{"compound": "tetragonal AgBCl4", "space_group": "#112", "method": "r²SCAN+rVV10 shifted to the HSE06 gap", "refractive index at 589 nm (across c)": 1.73, "refractive index at 589 nm (along c)": 1.74}